With HSE06 ΔSCF on r2SCAN+rVV10 geometries, we obtain for an Al atom (bonded to 3 C, and to O of the surface) of intact adsorbed AlMe3 on α-quartz SiO2(0001) surface at a geminal hydroxyl coverage of 9.7 nm⁻² (coverage 0.70 per nm²) (remark: its lab check passed, but had no case like this; its calibration, in a metal, may not carry over) an Al 2p3/2 core ionization energy (relative to the vacuum level of the surface with no adsorbate, calibrated using one experimental peak) of 77.84 eV. With r2SCAN, we obtain for Os solute atom at an Ru lattice site near the I1 SF on (0001) of Ru in No. 194 a Bader charge of Os at the site nearest the fault plane of -0.14 e, a distance between osmium and its closest atom, for Os on the site nearest the fault plane of 2.674 angstrom, a Bader charge on Os in the bulk-like region far from the fault of -0.11 e, a shortest interatomic distance to Os at a site far from the fault of 2.638 angstrom and a relaxation volume far from the fault of 0.5 Å3. Calculations on a surface Ti atom (bonded to 3 O, and to O and 2 Cl of the adsorbate; 1.1 Å above the adsorbate-free surface's top heavy atom) beside intact adsorbed MoOCl4 on TiN(111) covered by 2/3 ML O + 1/3 ML OH, both on the N sites that continue the bulk lattice (coverage 1.08 per nm²) with PBEsol ΔSCF on r2SCAN+rVV10 geometries (remark: its lab check passed, but had no case like this; an idealized termination; its calibration, in a metal, may not carry over; a bond of the surface opens) yield a BE(Ti 2p3/2) relative to the Fermi edge with single-line experimental calibration of 455.04 eV. Calculations on a Zn atom (bonded to 4 O; 3.69 Å from the defect) at an O vacancy (charge 0; the missing O was bonded to 1 In, 1 Ga and 1 Zn; nearest metals Ga at 1.5 Å, Zn at 1.6 Å, In at 2.2 Å, Zn at 3.3 Å and Zn at 3.4 Å) in amorphous In-Ga-Zn oxide (In:Ga:Zn = 2:1:2) with r2SCAN (remark: such values missed their lab check; a learned potential made the glass) yield a ⁶⁷Zn quadrupolar coupling constant C_Q of 16.9 MHz and a quadrupolar asymmetry parameter ηQ of 0.57.